Simulation summary

CH2CHC* → CHCHC* + H* on Mo(110) | optB88-vdW//rev-vdW-DF2 (remark: the same calculation in rev-vdW-DF2 missed its lab check) | forward activation barrier from the adsorbed reactant: 0.47 eV
Al(C2H5)F adsorbed on Al-terminated γ-TiAl(110) | rev-vdW-DF2 | q_Bader(ads): -0.58 e | Δφ on adsorption at 1.37 nm² per adsorbate: 0.00 eV | upper end of the adsorbate's harmonic vibrational spectrum: 2970 cm⁻¹
the gas-phase ion-pair formation e⁻ + CrO2Me2 → Cr(O)Me2⁺ + O⁻ + e⁻ | B2GP-PLYP-D3(BJ)//ωB97X-D3(BJ) (remark: not checked against measurements; the double hybrid and the other functionals disagree; spin-contaminated) | thermochemical threshold at 0 K: 13.55 eV
CH3O adlayer on Al-terminated Al3Ti(110), 1.4 nm² of surface per periodic cell | rev-vdW-DF2 | work function Φ at 0.7 nm⁻²: 4.00 eV | average net Bader charge on each adsorbate at 0.7 nm^-2: -0.97 e | work function Φ at 2.9 nm⁻²: 3.44 eV | average net Bader charge on each adsorbate at 2.9 nm^-2: -0.96 e | work function Φ at 4.3 nm⁻²: 3.02 eV | average net Bader charge on each adsorbate at 4.3 nm^-2: -0.97 e
Ru (space group P6_3/mmc), substitutional Mo solute on the Ru site at the (0001) deformation fault (I2) | r²SCAN | QTAIM charge of Mo in the site adjacent to the fault plane: 0.83 e | nearest-neighbour distance of Mo at the site closest to the fault plane: 2.652 Å | net atomic charge of Mo from Bader analysis, far from the fault: 0.85 e | dNN(Mo) far from the fault: 2.649 Å | V_rel (far from the fault): 2.0 Å^3
transition state for formation of In(SiH3)(CH3)2 and CH4 from In(CH3)3 and SiH4 by homogeneous vapor-phase silylation, singlet PES | ωB97X-D3(BJ) | imag. freq. (abs. value): 1502 cm⁻¹ | length of the additional In-H bond between the two reactants: 1.87 Å | Mayer bond order of the extra indium–hydrogen bond connecting the two reactant fragments: 0.19 | Hirshfeld partial charge summed over the first reactant's atoms: 0.08 e
initially bare monoclinic HfO2(-111), after adsorbing 6.9 HF per nm², 1.31 nm² cell | RPBE//r2SCAN+rVV10 (remark: a rebuilt layer, which a real surface needn't reach) | shift of the vacuum level from the unmodified surface, relative to the potential deep in the slab: 0.44 eV
the aqueous cleavage of the Ge-O bond of GeH(GeH3)2-OH (a cluster model of germanium) by H3PO4, 3 further explicit waters, etchant at 1 mol/L, associative path | PBE0-D3(BJ)/SMD//B3LYP-D4 (remark: this method missed its lab check; the change with temperature is unreliable; rough, as its top isn't a saddle) | log10(k_Eyring/s⁻¹) per bond at 80 °C with 1 mol/L etchant: 4.3 | log10(k_Eyring/s⁻¹) per bond at 160 °C with 1 mol/L etchant: 4.2
SiO2(101) (α-cristobalite, 4.9 single silanols/nm²), reaction O-SiH3* + H → O-SiH2* + H2 (hydrogen abstraction by a radical; following O-H* + SiH3(NiPr2) → O-SiH3* + HNiPr2; the grafted Si is bonded to one O of the surface), calculated in a cell of 1.63 square nanometers | rev-vdW-DF2//r2SCAN+rVV10 (remark: not checked against measurements) | ΔE_rxn (separated reactants → separated products): -0.73 eV | energy change on going from infinitely separated reactants to surface-bound products, before any desorb: -0.81 eV | energy of desorption of the volatile reaction product: 0.07 eV
polar orthorhombic (Pca21) ZrO2 with Ta on 12.5% of the cation sites and N on 6.25% of the anion sites, stress-free, one quasi-random Zr28Ta4O60N4 cell | DFT-LDA | mean static dielectric constant at fixed strain: 25.7 | εaa(0) at fixed strain, a being the long axis: 22.3 | b-axis static k value at fixed strain: 27.4 | κ along the polar axis c (static, fixed strain): 27.4
gaseous Zr(iPr)(OMe)3⁺, doublet, cation of: isopropyltrimethoxozirconium | ωB97X-D3(BJ) | zero-point energy: 5.893 eV
amorphous gallium-zinc oxide (1:2 Ga:Zn), Ga atom (bonded to 4 O; 3.69 Å from the defect) at an O vacancy holding one H (charge -1; as H on metal; the missing O was bonded to 2 Ga and 1 Zn; nearest metals Ga at 1.6 Å, Ga at 1.7 Å, Zn at 2.1 Å, Zn at 2.6 Å and Zn at 3.5 Å) | r²SCAN (remark: such values missed their lab check; a learned potential made the glass; metals trap two of the electrons, and in HSE06 such forms are almost never as stable as charge +1) | quadrupole interaction constant C_Q of the ⁷¹Ga nucleus: 20.1 MHz | electric field gradient asymmetry parameter: 0.27